Simulation summary

PBE0-D3(BJ) on r2SCAN+rVV10 geometries gives the reaction Al-O + H2O → Al-OH + H-O of one molecule with one Al-O bond in a-Al2O3 (breaking one 1.83 Å bond picked so that both TS and product lie low in energy, where the target Al has 5 bonds to O and the outgoing O has 3 to Al, the breaking one meeting the others at 118° and 148°) (remark: not checked against measurements; a learned potential made the glass; other bonds change too; the search is unsure in glasses with a metal; includes a lasting rearrangement of the glass) an energy of the molecular precursor state relative to the gas-phase molecule plus the empty glass of -0.98 eV. r2SCAN+rVV10 gives an unsupported 6-cation-layer (010) slab cleaved from ferroelectric o-Hf0.5Zr0.5O2 (Pca21) (polarization along c, alternating Hf/Zr cation planes, 27 Å² surface cell with 1 O added per face in a peroxo configuration) (remark: not checked against measurements) an interlayer spacing between cation layers 1 and 2 (numbered from the surface with the higher vacuum level) of 2.553 Å, an interlayer spacing between cation layers 2 and 3 (numbered from the surface with the higher vacuum level) of 2.683 Å, an interlayer spacing between cation layers 3 and 4 (numbered from the surface with the higher vacuum level) of 2.352 Å, an interlayer spacing between cation layers 4 and 5 (numbered from the surface with the higher vacuum level) of 2.684 Å and an interlayer spacing between cation layers 5 and 6 (numbered from the surface with the higher vacuum level) of 2.553 Å. rev-vdW-DF2 predicts that rhombohedral BrZr (No. 166) (remark: not checked against measurements; its phonons are doubtful) has an enthalpy of formation at 298 K from solid Zr and Br2 gas at 1 bar (harmonic approximation) of -1.181 eV atom⁻¹. transition-state theory on RPBE//r2SCAN+rVV10 gives the etch step *HfCl3 + HF(g) → *HfCl3-F + H (on 1 O) (HF splitting its H-F bond) on chlorinated m-HfO2(-111) with Cl coverages of 2.3 nm⁻² terminal and 6.9 nm⁻² bridging (in-plane supercell area: 1.31 nm2) (remark: not checked against measurements; includes the strain of a crowded layer) a log10 of the pseudo-first-order rate constant in s⁻¹ per free site, from the gas at 1 Torr and 25 °C of -20.5, a log10 of the pseudo-first-order rate constant in s⁻¹ per free site, from the gas at 1 Torr and 250 °C of -10.8 and a log10 of the pseudo-first-order rate constant in s⁻¹ per free site, from the gas at 1 Torr and 600 °C of -5.6. r2SCAN+rVV10 gives one CO molecule in hydrogenated amorphous silicon carbide (SiC:H) with 42% H (modelled as Si40C44H60) (at one cell's lowest site, centred 2.28 Å from the nearest atom of the undisturbed glass, closest contact C to H 2.24 Å, at rest) (remark: the glass is a bond-switching model; for the intact gas, which may also react with the glass) a highest harmonic frequency of the guest (host atoms fixed) of 2140 cm-1, an ω_harm of the guest (2nd highest mode, fixed host) of 210 cm-1, a 3rd highest guest harmonic frequency in the frozen-host approximation of 180 cm-1, a 4th highest harmonic frequency from the guest-only partial Hessian of 160 cm-1, a 5th highest harmonic frequency from the guest-only partial Hessian of 110 cm-1 and a 6th highest harmonic frequency from the guest-only partial Hessian of 90 cm-1. ωB97M-V/SMD//B3LYP-D4 predicts that the aqueous cleavage of the Ge-H bond of GeH(GeH3)2-H (a cluster model of germanium) by HF with HCl (explicit solvation by 3 extra waters, 1 molar etchant in preassociated form, direct channel, not via an adduct) (remark: this method missed its lab check) has a reactant complex (RC) electronic energy relative to infinitely separated reactants of -26.8 kJ mol⁻¹, an electronic energy of the transition state relative to the separated reactants (Ge-F forms, Ge-H breaks and 3 H transfers) of 76.9 kJ/mol and an electronic energy of the post-reactive complex measured from the reactants at infinite separation of -29.9 kJ mol⁻¹. HSE06 (partly with r2SCAN force constants) + T-matrix and Boltzmann transport predicts that a Ce substitutional (CeC) in cubic diamond (C) (q = +2, defect density 1×10²⁰ cm⁻³, without phonon-carrier scattering) (remark: the same calculation in r2SCAN missed its lab check on dopants that give free carriers; from a small supercell, whose images affect the defect strongly) has a lattice thermal conductivity at 300 K with a boundary scattering length of 20 nm of 59.0 W m⁻¹ K⁻¹, a lattice thermal conductivity at 300 K with a boundary scattering length of 100 nm of 144 W m⁻¹ K⁻¹ and a lattice thermal conductivity at 300 K with a boundary scattering length of 1000 nm of 241 W m⁻¹ K⁻¹. r2SCAN+rVV10 predicts that Ba-alloyed SrTiO3 perovskite with 1 Ba on the Sr sublattice per 4 formula units (stress-free, space group Pm, pseudocubic axes a ≤ b ≤ c) (remark: this method missed its lab check; a lower form of the perovskite cell exists; the cell is polar, so this may be a frozen ferroelectric's response; omits the quantum motion that keeps real SrTiO3 non-polar) has a soft-mode wavenumber along a of 71 cm-1, a wavenumber of the soft transverse optical phonon polarised along b of 100 cm-1, a c-axis soft-mode frequency of 100 cm-1, a relative contribution of the soft mode to the lattice dielectric constant along a of 0.93, a fractional soft-mode contribution to ε_ion along b of 0.31 and a fractional soft-mode contribution to ε_ion along c of 0.31. r2SCAN+rVV10 predicts that the reaction InBr3* → In vacancy + InBr3(g) at a top In atom (originally bonded to 6 F) on InF3(01-12) (in-plane supercell area: 1.17 nm2) (remark: not checked against measurements; a state may be metastable) has a desorption energy (E_des) of the etch product of 3.11 eV. optB88-vdW//rev-vdW-DF2 predicts that OH adsorbed on Mo(110) with a precoverage of 2.7 CH2CHCH2 nm⁻² (periodic surface cell of 1.12 square nanometres) (remark: the same calculation in rev-vdW-DF2 missed its lab check on clean surfaces) has a formation energy (reference species: H2O(g), H2(g)) of -1.29 eV and a coverage-induced change in adsorption energy from the clean surface (positive if weaker) of 0.17 eV. HSE06-D3(BJ)//r2SCAN+rVV10 gives the etch step (*Ge)2(*GeH)SiH + HCl(g) → (*Ge)2SiHCl + *GeH2 (HCl breaking the Si-Ge dimer bond) on Si0.5Ge0.5(100)-(2×1) surface, each dimer atom capped by one H (initial first coordination shell of one Si: H at 1.49 Å and Ge at 2.38, 2.39, 2.44 Å, in-plane cell area 1.22 nm²) (remark: not checked against measurements; one random arrangement of the alloy) a ΔE_ads before reaction (negative if bound) of -0.17 eV and an energy of reaction, separated reactants to product of -0.85 eV. transition-state theory on r2SCAN+rVV10 predicts that HfCl4 adsorbed on a full inhibitor layer of diethyl sulfide (bound by Et2S → C4H9S* + ½ H2; 2.7 per nm²), less one molecule per cell, on clean copper (111) surface (1.48 nm² periodic slab model) (remark: not checked against measurements; with estimated vibrations) has an activation energy for molecular desorption from the Arrhenius equation at 250 °C of 1.52 eV, a log10(A_des / s⁻¹) for molecular desorption at 250 °C of 16.8, a decadic logarithm of the molecular desorption rate constant in s⁻¹ at 150 °C of -1.3, a decadic logarithm of the molecular desorption rate constant in s⁻¹ at 250 °C of 2.2 and a decadic logarithm of the molecular desorption rate constant in s⁻¹ at 350 °C of 4.5. r2SCAN-D4//ωB97X-D3(BJ) predicts that gaseous InHMe (name: hydrido(methyl)indium) (remark: not checked against measurements) has a VIE of 7.27 eV, an adiabatic IP of 6.32 eV, a vertical electron affinity EA_v of 0.74 eV, an AEA of 1.21 eV and a vertical detachment energy (VDE) of the anion of 1.43 eV. RPBE//r2SCAN+rVV10 gives the reaction In* + F* + H(Me2amd)(g) → In(Me2amd)* + HF(g) (Me2amd = N,N'-dimethylacetamidinate) at a top In atom (originally bonded to 3 O and 3 F) on fluorinated In2O3(111) surface of the bixbyite phase at a F coverage of 3.4 nm⁻² (in-plane supercell area: 1.78 nm2) (remark: not checked against measurements; a state may be metastable) a ΔE_rxn for the ligand-uptake step of 1.24 eV. r²SCAN predicts that the Al adatom on the Al-terminated (001) surface of P21/m AuAl (ideal bulk cut, most stable termination, unit cell with β = 92°) (remark: not checked against measurements; its lowest form is Al on Au's site plus Au adatom; may include the magnetism of the slab's underside; this ideal face wouldn't be stable in equilibrium) has an effective formation energy (stoichiometric bulk reference, 300 °C) of -0.02 eV. ωB97X-D3(BJ) predicts that gaseous Co(MeCp)(CO)⁻ (doublet, anion of: carbonyl(methylcyclopentadienyl)cobalt) has a min. Co-C distance (centre to ligand) of 1.687 Å, a longest centre–ligand distance r_max(Co–C) of 2.388 Å and a C-Co-MeCp angle of 170 degrees.